{"formula": "LiCuAsP3", "sg": "P21", "case": "temperature: 600, bands: hse06, carriers: holes, doping: 19", "xc": "perturbation theory (r²SCAN)", "electronic permittivity, as AMSET was given it": 11.5}
{"formula": "HgCd7S16", "sg": "R-3", "case": "temperature: 900, bands: hse06, carriers: electrons, doping: 19", "xc": "perturbation theory (r²SCAN)", "electronic permittivity, as AMSET was given it": 7.1}
{"formula": "Ge1 O4 W1", "sg": "P213", "case": "temperature: 600, bands: hse06, carriers: holes, doping: 19", "xc": "perturbation theory (r²SCAN+U)", "electronic permittivity, as AMSET was given it": 3.7}
{"formula": "ScInS2", "sg": "R-3m", "case": "temperature: 600, bands: hse06, carriers: holes, doping: 19", "xc": "perturbation theory (r²SCAN)", "electronic permittivity, as AMSET was given it": 9.5}
{"formula": "Bi1 Pb1 Te4", "sg": "P-3m1", "case": "temperature: 600, bands: hse06, carriers: holes, doping: 19", "xc": "perturbation theory (r²SCAN)", "electronic permittivity, as AMSET was given it": 25.8}
{"formula": "Ge1 Sb1 Te1", "sg": "Pnna", "case": "temperature: 600, bands: hse06, carriers: electrons, doping: 19", "xc": "perturbation theory (r²SCAN)", "electronic permittivity, as AMSET was given it": 12.8}
{"formula": "AuSbTe", "sg": "C2/c", "case": "temperature: 600, bands: hse06, carriers: holes, doping: 19", "xc": "perturbation theory (r²SCAN)", "electronic permittivity, as AMSET was given it": 37.0}
{"formula": "β-divanadium pentoxide", "sg": "P21/m", "case": "temperature: 900, bands: hse06, carriers: electrons, doping: 19", "xc": "perturbation theory (r²SCAN)", "electronic permittivity, as AMSET was given it": 6.1}